Computed values

1. (111)-oriented polar orthorhombic Hf0.5Zr0.5O2 (space group Pca2_1) between short-circuited (0001)-oriented ruthenium electrodes, 6-cation-plane ordered-alloy film, hcp Ru electrodes strained to the film's in-plane lattice, abrupt monodomain model, P referenced to cubic fluorite, top electrode's interfacial plane replaced by Nb, polarization directed away from the top interface: PBEsol on r2SCAN+rVV10 geometries (remark: not checked against measurements) top-interface electron Schottky barrier shift with respect to the unmodified interface -0.77 eV